First-principles data

Zn₂SnSiP₄ (I4̄) | DFT (LDA) (remark: doubtful: it includes the strain energy of another functional's geometry) | formation energy from the elements -0.24 eV per atom
GeSi11C2 (R3m), -2.4% uniaxial strain along [0001], other dimensions held | hybrid DFT (HSE06) | calculated band gap 0.00 eV
trichromium silicide (Fm3̄m) | DFT (LDA) (remark: doubtful) | lowest optical-branch frequency at the BZ center (negative for an imaginary mode) 171.6 cm-1
In2AlGaS4 (I-42m) | rMS-RPBEl | volume per atom 24.0 A^3/atom
CaLaNi₂Si₄ (Amm2) | DFT (r2SCAN) | lattice parameter a 4.010 angstrom | b 4.158 angstrom | unit-cell parameter c 16.69 angstrom | density ρ 4.880 g/cc | mean nearest-neighbour (NN) spacing 2.513 angstrom | smallest first-neighbour distance of silicon 2.288 angstrom
Cu₂AlBSe₄ (I4̄), -1.5% uniaxial deformation along [001] | PET-MAD-S 1.6 (machine-learned potential) | lowest optical-branch frequency at the BZ center (negative for an imaginary mode) 67.68 cm-1
Ti₂TaAl₅ (Pmm2) | rev-vdW-DF2 | calculated band gap 0.00 eV
In₃Al₂As₄Sb (Imm2) | DFT (PBEsol) | volume per atom 27.1 A^3/atom